DFT results

compound & symmetry & theory & result \\
\hline
LaIrPt & Imma, No. 74 & r²SCAN & ⟨V_Bader⟩(La) 19.0 Å3; ⟨V_Bader⟩(Ir) 19.7 Å3; ⟨V_Bader⟩(Pt) 19.5 Å3 \\
lithium thioantimonate (Li3SbS4) & Pmn2_1, No. 31 & r2SCAN + SOC & spin-splitting energy ΔE (VB) 0.00 meV; conduction-band spin splitting 0.00 meV \\
Zr2NiBi & P2_1/m, No. 11 & r²SCAN & density of states at the Fermi level with spin-orbit coupling 0.67 per eV per atom \\
Mo2Se3S & P3m1, No. 156 & r2SCAN+rVV10 shifted to the HSE06 gap & no(589 nm) 4.86; index of refraction for c-polarized light (589 nm) 3.41 \\